HISS run on Ba2CI2N2(010) (C2/m), 7.1 Å thick film (remark: doubtful: it includes the strain energy of another functional's geometry) finished: surface energy = 0.23 J/m²
PBEsol run on Pt2RhSn4(10-11) (R-3m), 10.9 Å thick film finished: calculated band gap Eg = 0.00 eV
r2SCAN run on L12 Pt3Sn, Ru incorporated on the Sn sublattice (Ru_Sn), 1 out of 8 finished: length of lattice vector a = 4.016 Å, average distance from the dopant site to its 12 nearest neighbors = 2.805 Å, volumetric strain based on volume per atom = -0.670 %
r²SCAN+SOC run on A15 SbV3 finished: DOS within ~0.4 eV of EF = 0.704 states/eV per atom
PBEsol+DMFT run on CoGeSm(100) (Pnma), 3.6 Å thick film finished: largest screened d-shell local moment in the paramagnetic phase = 0.152 μB, largest instantaneous d-electron local moment = 1.405 μB
HSE12s run on Ag3Au4Pd (I4/mmm) finished: DOS within ~0.2 eV of EF = 0.253 states/eV per atom
HSE06 run on C2CsK(010) (Pnma), 5.9 Å thick film finished: avg. NN distance rNN = 2.087 Å, slab thickness d between the centres of the outermost atoms = 3.553 Å, minimum atomic pair distance r_min = 1.256 Å
optB86b-vdW run on BeCl6GeKNa (R3) finished: electron effective mass m* = 1.21 m_e